With HISS, we obtain for an O vacancy with added 2 F near the interface of amorphous SiO2 on amorphous InGaZnO4 (2.2 Å into the amorphous InGaZnO4 from interface 1) (remark: one site in one model; a lower structure may be missing; not checked against measurements) a binding energy (positive if bound) relative to 2 free F atoms (Fermi level at the VBM of amorphous InGaZnO4) of 3.14 eV and a binding energy (positive if bound) relative to 2 free F atoms (Fermi level at mid-gap of amorphous InGaZnO4) of 6.69 eV. With PBEsol ΔSCF on r²SCAN+rVV10 geometries, we obtain for a C atom (in C7H6O; bonded to H, O and C, and to O of the surface) of reacted benzaldehyde (inserted into a surface Si-O bond) on SiO2 (amorphous, dried, strained and exposed Si, free OH: 1.4/nm²) (0.69 nm⁻² coverage) (remark: its lab check passed, but had no case like this; one small patch, and a learned potential made the glass; the surface is metastable, as it has a lower form; other products may be lower) a core-level C 1s binding energy (from the vacuum level of the adsorbate-free surface, calibrated to one measured line) of 293.72 eV. Calculations on 4H-SiC (P63mc) with Te on 2.08% of the C sites (1.0×10²¹ cm⁻³) (periodic array of neutral dopants, site beside 4 Si (hexagonal), at the undoped r2SCAN lattice, site symmetry m, no spin-orbit coupling) with LAK on r²SCAN geometries (remark: not checked against measurements; another form is close in energy, and other methods may prefer it; the conduction band edge is ill-defined) yield a shift on doping of the lowest level into which the conduction band edge splits of -1.243 eV, a spectral weight of the lowest level into which the conduction band edge splits of 14 %, a shift on doping of the second-lowest level into which the conduction band edge splits of -0.186 eV, a spectral weight of the second-lowest level into which the conduction band edge splits of 15 %, a shift on doping of the third-lowest level into which the conduction band edge splits of -0.041 eV and a spectral weight of the third-lowest level into which the conduction band edge splits of 53 %. Calculations on the model's 2 Si atoms bonded to two Si, one H and one O in the Si in a stack of HfSiO4 on (001) silicon with PBEsol on HSE06 geometries (remark: atoms' shifts narrowly missed their lab check; one small model of the interface; the frozen core made Si's shifts 12% too large in test molecules) yield a mean initial-state Si 2p binding-energy shift (relative to the mean line inside the Si) of 0.23 eV, a lowest initial-state Si 2p binding-energy shift (relative to the mean line inside the Si) of 0.16 eV and a highest initial-state Si 2p binding-energy shift (relative to the mean line inside the Si) of 0.31 eV. With r²SCAN, we obtain for the complex formed by an antimony-on-tin substitution and an oxygen vacancy (Sb_{Sn}–V_{O}) in rutile SnO2 (charge +1, atom: Sn with 5 O at 2.00 to 2.07 Å, 2.2 Å from the defect) (remark: the vacancy's electrons may be shared out unevenly) a Bader charge of Sn (ground state) of 2.42 e and a change in the Bader charge of Sn (from the perfect crystal) of -0.16 e. Calculations on C14 YOs2 [P63/mmc] (r2SCAN structure) with HSE06 + Boltzmann transport with a constant relaxation time (remark: the same calculation in r2SCAN missed its lab check on Hall coefficients for a constant mean free path; a component's sign depends on the scattering that is assumed) yield an ordinary weak-field Hall coefficient at 295 K (negative if electron-like) (field along a) of 3.17 ×10⁻¹⁰ m³/C, an ordinary weak-field Hall coefficient at 295 K (negative if electron-like) (field along c) of -3.13 ×10⁻¹⁰ m³/C and an ordinary weak-field Hall coefficient at 295 K (negative if electron-like) (averaged over directions) of 1.07 ×10⁻¹⁰ m³/C. Calculations on CsCl-type RuGa with r²SCAN (remark: not checked against measurements) yield a Fermi surface area summed over both spins of 52.4 Å⁻², a mean Fermi velocity of 6.89 ×10⁵ m/s and a density of states at the Fermi level of 0.878 states/(eV atom). With B3LYP-D4/C-PCM with no outer waters, we obtain for the [Cu(OH)4]²⁻ dianion in the aqueous phase (square planar, doublet) a O-H bond length of the most positive H of 0.968 Å, a zero-point energy of 127.8 kJ/mol, a harmonic wavenumber of the symmetric stretch of the bonds to Cu of 432 cm-1 and a coordination number of Cu of 4. Calculations on an isolated 0.67 nm thick (110) slab of Rh [Fm-3m] (d = 5 ML, current parallel to [1-10], T = 300 K) with RPBE on rescaled r²SCAN geometries (remark: not checked against measurements; functionals differ widely on its moments) yield a ballistic conductance per width (Fermi level shifted by -0.2 eV) of 14.2 G₀/nm, a ballistic conductance per width (Fermi level shifted by -0.1 eV) of 14.6 G₀/nm, a ballistic conductance per width (Fermi level shifted by +0.1 eV) of 15.2 G₀/nm and a ballistic conductance per width (Fermi level shifted by +0.2 eV) of 15.7 G₀/nm. With r²SCAN+rVV10, we obtain for tetragonal (P42/nmc) ZrO2 with Ce on 6.25% of the cation sites (clamped to the polar phase's (111) plane at 0% biaxial strain, in its own lowest orientation, one quasi-random Zr30Ce2O64 cell) a volume per cation site of 34.07 Å³ and a mean in-plane stress (positive if tensile) of 0.5 GPa. With harmonic transition-state theory on r²SCAN+rVV10//rev-vdW-DF2, we obtain for the reaction CH3CH2I* → CH2CH2I* + H* on Ru(0001) (remark: the same calculation in rev-vdW-DF2 missed its lab check on barriers; the saddle is mainly another motion than the bond's breaking; a reactant or product has no intact minimum; further bonds break past the saddle) a log10 of the forward rate constant in s⁻¹ (200 °C) of 12.3, a log10 of the forward rate constant in s⁻¹ (300 °C) of 12.5, a log10 of the forward rate constant in s⁻¹ (400 °C) of 12.6 and a log10 of the reaction probability per collision from the gas (300 °C) of 0.0. With RPBE, we obtain for the D023 Al3Zr(114) / 2.6 O atoms per nm² / D023 Al3Zr(114) junction (lower layer first, close-packed directions parallel, aligned electrodes) (remark: the same calculation in r2SCAN missed its lab check; an idealized interface) a work of separation (at the weakest cut) of 1.95 J/m².